Computed values

We ran DFT-r2SCAN on La₆Pd₂O in P2₁/c and found that its O 2p orbital occupancy per atom is 4.8 and its centroid of the occupied O 2p PDOS (EF = 0) is -5.04 eV. We ran DFT-r2SCAN on FeNb₃S₆ in P6₃22 and found that its Fe 3d orbital occupancy per atom is 6.4, its centroid of the occupied Fe 3d PDOS (EF = 0) is -3.18 eV, its Nb 4d orbital occupancy per atom is 4.1, its S 3p orbital occupancy per atom is 4.5 and its centroid of the occupied S 3p PDOS (EF = 0) is -3.87 eV. We ran DFT-r2SCAN on LaRhCuGa₂ in P4/nmm and found that its Cu 3d orbital occupancy per atom is 9.7, its centroid of the occupied Cu 3d PDOS (EF = 0) is -3.29 eV, its Ga 4s orbital occupancy per atom is 1.2, its centroid of the occupied Ga 4s PDOS (EF = 0) is -6.63 eV, its Ga 4p orbital occupancy per atom is 2.2 and its centroid of the occupied Ga 4p PDOS (EF = 0) is -2.67 eV. We ran r2SCAN+rVV10 on Ba₂CdBiAs in Cmc2₁ and found that its Ba 5p orbital occupancy per atom is 6.0, its Ba 5p-band center vs. VBM (occupied states) is -13.59 eV, its Cd 4d orbital occupancy per atom is 10, its Cd 4d-band center vs. VBM (occupied states) is -8.89 eV, its Bi 6s orbital occupancy per atom is 1.8 and its Bi 6s-band center vs. VBM (occupied states) is -10.11 eV. We ran r2SCAN+rVV10 on Cs₂EuCl₄ in I4/mmm and found that its Cl 3p orbital occupancy per atom is 5.6 and its Cl 3p-band center vs. VBM (occupied states) is -5.27 eV. We ran r2SCAN+rVV10 on RbTl₂AuO₂ in Pnnm and found that its Rb 4p orbital occupancy per atom is 5.9, its Rb 4p-band center vs. VBM (occupied states) is -10.36 eV, its Tl 6s orbital occupancy per atom is 1.6, its Tl 6s-band center vs. VBM (occupied states) is -4.38 eV, its Tl 6p orbital occupancy per atom is 1.0 and its Tl 6p-band center vs. VBM (occupied states) is -2.76 eV. When CaGaGe₃ in P2₁/m is calculated with DFT-r2SCAN, the Ga 4s orbital occupancy per atom is 1.1, the centroid of the occupied Ga 4s PDOS (EF = 0) is -7.43 eV, the Ga 4p orbital occupancy per atom is 2.1, the centroid of the occupied Ga 4p PDOS (EF = 0) is -4.34 eV, the Ge 4s orbital occupancy per atom is 1.4 and the centroid of the occupied Ge 4s PDOS (EF = 0) is -9.14 eV. We ran DFT-r2SCAN on Sc₄RuGa₃ in Pmm2 and found that its Sc 3d orbital occupancy per atom is 1.8, its centroid of the occupied Sc 3d PDOS (EF = 0) is -1.60 eV, its Ru 4d orbital occupancy per atom is 7.5, its centroid of the occupied Ru 4d PDOS (EF = 0) is -2.06 eV, its Ga 4s orbital occupancy per atom is 1.2 and its centroid of the occupied Ga 4s PDOS (EF = 0) is -6.59 eV. When Cs₂CuVSe₄ in Fddd is calculated with r2SCAN+rVV10, the Se 4p orbital occupancy per atom is 4.8 and the Se 4p-band center vs. VBM (occupied states) is -2.30 eV. When BiMo₂S₂ in P2₁/m is calculated with DFT-r2SCAN, the Bi 6s orbital occupancy per atom is 1.7, the centroid of the occupied Bi 6s PDOS (EF = 0) is -11.27 eV, the Bi 6p orbital occupancy per atom is 3.3, the centroid of the occupied Bi 6p PDOS (EF = 0) is -2.98 eV, the Mo 4d orbital occupancy per atom is 5.3 and the centroid of the occupied Mo 4d PDOS (EF = 0) is -3.19 eV. When C₃₈H₁₈O₁₂S₂ in P1̄ is calculated with r2SCAN+rVV10, the C 2p orbital occupancy per atom is 2.6, the C 2p-band center vs. VBM (occupied states) is -5.20 eV, the H 1s orbital occupancy per atom is 0.7, the H 1s-band center vs. VBM (occupied states) is -5.80 eV, the O 2p orbital occupancy per atom is 4.4 and the O 2p-band center vs. VBM (occupied states) is -3.91 eV. When La₂NiZn in P2₁/m is calculated with DFT-r2SCAN, the Zn 3d orbital occupancy per atom is 9.9 and the centroid of the occupied Zn 3d PDOS (EF = 0) is -7.33 eV. We ran DFT-r2SCAN on Y2NiAl8 in P4/mmm and found that its Y 4d orbital occupancy per atom is 2.7, its centroid of the occupied Y 4d PDOS (EF = 0) is -2.61 eV, its Ni 3d orbital occupancy per atom is 8.9, its centroid of the occupied Ni 3d PDOS (EF = 0) is -2.81 eV, its Al 3p orbital occupancy per atom is 2.1 and its centroid of the occupied Al 3p PDOS (EF = 0) is -3.46 eV. When Cs₂Li₃I₅ in C2/m is calculated with r2SCAN+rVV10, the Cs 5p orbital occupancy per atom is 6.0, the Cs 5p-band center vs. VBM (occupied states) is -7.20 eV, the I 5p orbital occupancy per atom is 5.7 and the I 5p-band center vs. VBM (occupied states) is -1.03 eV. When Al₂SiS in I4̄2d is calculated with DFT-r2SCAN, the Al 3p orbital occupancy per atom is 1.7, the Si 3p orbital occupancy per atom is 3.3, the Si 3p-band center vs. VBM (occupied states) is -1.63 eV, the S 3p orbital occupancy per atom is 4.6 and the S 3p-band center vs. VBM (occupied states) is -4.49 eV. When CaPt4Bi in F-43m is calculated with DFT-r2SCAN, the Pt 5d orbital occupancy per atom is 9.1, the centroid of the occupied Pt 5d PDOS (EF = 0) is -3.21 eV, the Bi 6s orbital occupancy per atom is 1.9, the centroid of the occupied Bi 6s PDOS (EF = 0) is -11.13 eV, the Bi 6p orbital occupancy per atom is 3.1 and the centroid of the occupied Bi 6p PDOS (EF = 0) is -3.99 eV.